Compound & Symmetry & System & Method & Remark & Result \\
\hline
TaWMo$_2$P$_4$ & Pmm2, no. 25 & - & HSE06 hybrid DFT & - & calculated energy gap 0.00 eV \\
HgGa$_2$S$_2$Se$_2$ & C2, no. 5 & - & r2SCAN meta-GGA & - & volume 24.5 Å³ per atom \\
CoAl$_2$ & I4/mmm, no. 139 & - & DFT-LDA & - & density of states within about 0.2 eV of the Fermi energy 0.474 states/eV per atom; mean Fermi velocity ⟨v$_F$⟩ 3.309 10⁵ m/s; VRH shear modulus G 74.73 GPa; isotropic Young's modulus in the Voigt–Reuss–Hill (VRH) scheme 194.3 GPa; elastic stiffness c11 199.2 GPa; elastic stiffness c12 166.4 GPa \\
Ti$_2$InSb$_3$ & P$\bar{4}$m2, no. 115 & - & HSE06 hybrid DFT & - & density of states within about 0.2 eV of the Fermi energy 0.418 states/eV per atom \\
ZrTiCu & P4/mmm, no. 123 & - & EAM (force field) & doubtful: it relaxed to a cell whose proportions differ from the given one's by over 8% & lowest ω$_{opt}$(Γ) (< 0 if imaginary) 102.5 cm-1 \\
TeS$_2$ & C2, no. 5 & (100) in-plane biaxial strain of +3.6%, no out-of-plane cell relaxation & evGW0@PBEsol & - & calculated smallest valence-to-conduction band gap at the same k-point 1.843 eV \\
MgPtCuGa & F$\bar{4}$3m, no. 216 & - & PET-OMAD-S (machine-learned potential) & - & bulk modulus K 126 GPa \\
La2C2N4ClF & Pm & - & r2SCAN meta-GGA & doubtful: two programs disagree under PBEsol & direction-averaged hole mass m$_h$ (harmonic mean) 2.945 m_e \\